Simulation summary

With GGA-PBEsol, we obtain for Nb2Ru2CN [#74] (remark: doubtful) an E_mix (ref. NbRuN and NbRuC, both P4/nmm) of 0.051 meV per atom.